First-principles data

formula; system; theory; remark; optical charge transition level from -1 to -2 with respect to the VBM of orthorhombic-phase Hf0.5Zr0.5O2, positive upward [eV]; reorganization energy in the final charge state, q = -1 → -2 [eV]; optical charge transition level from -2 to -1 with respect to the VBM of orthorhombic-phase Hf0.5Zr0.5O2, positive upward [eV]; reorganization energy in the final charge state, q = -2 → -1 [eV]; configuration coordinate displacement ΔQ for the -1/-2 transition [amu^½ Å]
interstitial oxygen close to the interface of o-Hf0.5Zr0.5O2(100) with amorphous Al2O3; 2.4 Å into the amorphous Al2O3 from interface 1, bonded to 4 Al at charge 0, bonded to 3 Al at charge -2; HSE06; "one site in one model; a metastable level; not converged with the cell's size; this method missed its lab check; includes rebonding"; 4.19; 2.06; 0.67; 1.46; 3.4